Calculated properties

NaLaO2 (I41/amd), (1 1 0) facet, film 8.5 angstroms in thickness | GGA-PBE | CBM depth below vacuum: 1.69 eV